{"compound": "C10H6Cl2N2S2", "space_group": "No. 2", "method": "rVV10", "mean electron effective mass [electron masses]": 0.87}
{"compound": "indium aluminum tungsten oxide (InAlW2O8)", "space_group": "No. 164", "method": "EV93", "remark": "doubtful", "mean electron effective mass [electron masses]": 2.99}
{"compound": "CsNbS2", "space_group": "P-6m2", "method": "MVS", "remark": "doubtful", "mean electron effective mass [electron masses]": 0.81}
{"compound": "BeP2", "space_group": "P21/c", "system": "+1% biaxial strain in the (010) plane", "method": "GLLB-SC", "mean electron effective mass [electron masses]": 0.50}
{"compound": "Ag1 C1 N1 O1", "space_group": "No. 8", "method": "LDA", "mean electron effective mass [electron masses]": 1.08}
{"compound": "Cd1 Ge1 I4", "space_group": "No. 12", "method": "rev-vdW-DF2", "remark": "doubtful", "mean electron effective mass [electron masses]": 0.46}
{"compound": "lutetium gallium fluoride (LuGaF6)", "space_group": "No. 148", "method": "GGA-PBEsol", "mean electron effective mass [electron masses]": 0.55}
{"compound": "Mg2GeS4", "space_group": "Fd-3m", "method": "r²SCAN", "mean electron effective mass [electron masses]": 0.16}
{"compound": "Ag4Cl2IBr", "space_group": "I-4", "method": "AM05", "mean electron effective mass [electron masses]": 0.24}
{"compound": "ordered Cd0.75Zn0.25Se", "space_group": "No. 215", "method": "GGA-PBEsol", "mean electron effective mass [electron masses]": 0.06}
{"compound": "LiCa2AgCl6", "space_group": "R3", "system": "at 2 GPa", "method": "vdW-DF", "mean electron effective mass [electron masses]": 0.57}
{"compound": "ordered Sr0.8Ba0.2S", "space_group": "No. 139", "method": "WC", "mean electron effective mass [electron masses]": 0.44}